DFT results

| compound | space group | case | method | remark | substitution energy [eV] |
|---|---|---|---|---|---|
| Pd$_3$CoSi$_4$ | Pm | Ni$_{Co}$ defect, 1 in 4 | OFR2 | doubtful: it includes the strain energy of another functional's geometry | 0.13 |
| cubic SnNb$_3$ | - | Sr$_{Nb}$ defect, 1 in 24 | DFT (r2SCAN) | - | 2.99 |
| rock salt ZrN | - | Se$_{N}$ defect, 1 in 27 | SevenNet-l3i5 (machine-learned potential) | - | 3.28 |
| rock salt HfN | Fm$\bar{3}$m | Sb$_{Hf}$ defect, 1 in 27 | DFT (r2SCAN) | - | 7.70 |
| MoTa$_3$S$_6$Se$_2$ | Imm2 | Nb$_{Ta}$ defect (next to 4 S and 2 Se), 1 in 6 | PET-OMat-S (machine-learned potential) | doubtful: it includes the strain energy of another functional's geometry | -0.02 |
| Sn$_4$TaSe$_{10}$ | P$\bar{3}$m1 | Te$_{Se}$ defect (site 2 of 5), 1 in 30 | r²SCAN+rVV10 | - | 0.65 |
| WNb$_5$C$_3$ | P3m1 | Mo$_{W}$ defect, 1 in 4 | BEEF-vdW | doubtful: it includes the strain energy of another functional's geometry | -0.10 |
| Zn$_2$HfMg | Fm$\bar{3}$m | Cd$_{Mg}$ defect, 1 in 8 | DFT (r2SCAN) | - | 0.44 |
| Zn$_2$AgCa$_2$P$_3$ | P6$_3$/mmc | S$_{P}$ defect (4-fold site), 1 in 18 | DFT (PBEsol) | - | -0.20 |
| L12 Ir$_3$Ti | Pm$\bar{3}$m | Zr$_{Ti}$ defect, 1 in 8 | r²SCAN+D3(BJ)+SOC | - | 0.12 |
| Al$_2$CuIr$_2$CrZr$_2$ | P$\bar{4}$m2 | In$_{Ir}$ defect (site 2 of 2), 1 in 8 | DFT (PBEsol) | - | 2.72 |
| RhKTe$_2$ | R3m | Pt$_{Rh}$ defect, 1 in 7 | r²SCAN+rVV10 | - | 0.72 |
| BiLa$_2$O$_2$ | I4/mmm | Sn$_{Bi}$ defect, 1 in 5 | DFT (PBEsol) | - | 0.64 |
| Mo$_6$W$_5$V | Immm | Nb$_{Mo}$ defect (next to 2 V and 6 W), 1 in 12 | DFT (r2SCAN) | - | -0.05 |
| Ge2BiSb3Te8 | Cm | Hg substituting for Sb (site 2 of 3), 1 in 9 | rVV10 | - | 0.44 |
| Cs2As3 | Fmmm | Pb substituting for As (site 2 of 2), 1 in 18 | hybrid DFT (HSE06) | - | 0.83 |
| ZnCdMg$_2$S$_4$ | I$\bar{4}$2m | Cu$_{Cd}$ defect, 1 in 4 | DFT (r2SCAN) | - | 1.87 |
| InPd$_4$Sr | F$\bar{4}$3m | Co$_{Pd}$ defect, 1 in 16 | PET-OMat-S (machine-learned potential) | - | 1.10 |
| ZnAu$_2$Pd$_9$ | P4/mmm | Li$_{Pd}$ defect (site 1 of 4), 1 in 18 | DFT (PBEsol) | - | -0.85 |
| NbTi$_2$Mg | P4/mmm | Zr$_{Ti}$ defect, 1 in 16 | r²SCAN+SOC | doubtful: it includes the strain energy of another functional's geometry | 0.06 |
| NiAs-type ScTe | P6$_3$/mmc | Bi$_{Sc}$ defect, 1 in 18 | PET-OMat-S (machine-learned potential) | - | 3.41 |
| In$_2$Sc$_3$YN$_6$ | P3m1 | S$_{N}$ defect (site 1 of 6), 1 in 24 | DFT (PBEsol) | doubtful | 0.60 |
| In$_3$P$_2$Sb | Cm | Zn$_{In}$ defect (site 6 of 6), 1 in 18 | SevenNet-0 (machine-learned potential) | - | -0.30 |
| Ti$_5$Si$_3$ | P6$_3$/mcm | Au$_{Ti}$ defect (15-fold site), 1 in 20 | r²SCAN+SOC | - | 1.43 |
| TlGaF6 | R-3 | Al substituting for Ga, 1 in 4 | DFT-LDA | doubtful: it includes the strain energy of another functional's geometry | -3.80 |
| Mo$_8$TaTi$_3$ | Immm | Fe$_{Mo}$ defect (next to 4 Mo, 1 Ta and 3 Ti), 1 in 24 | hybrid DFT (HSE06) | - | 1.48 |
| PdHf$_2$Si$_2$ | C2/m | As$_{Si}$ defect (next to 5 Hf, 3 Pd and 1 Si), 1 in 12 | BEEF-vdW | doubtful: it includes the strain energy of another functional's geometry | 0.67 |
| L21 AlRh$_2$Mn | - | Cr$_{Mn}$ defect, 1 in 8 | DFT (r2SCAN) | - | 0.61 |
| TaIrGe | F-43m | Co substituting for Ir, 1 in 8 | revTPSS | doubtful: it includes the strain energy of another functional's geometry | 0.40 |
| ordered Sn$_{0.1875}$Ge$_{0.8125}$ | Cm | Ga$_{Sn}$ defect (site 1 of 3), 1 in 6 | MACE-MPA-0 (machine-learned potential) | - | -0.24 |
| AlAu$_2$Mn | P4/mmm | Re$_{Mn}$ defect, 1 in 8 | WC | not the ground state; doubtful: it includes the strain energy of another functional's geometry | 1.85 |
| MoP$_2$ | Cmc2$_1$ | Gd$_{Mo}$ defect, 1 in 12 | hybrid DFT (HSE06) | doubtful: it includes the strain energy of another functional's geometry | 1.88 |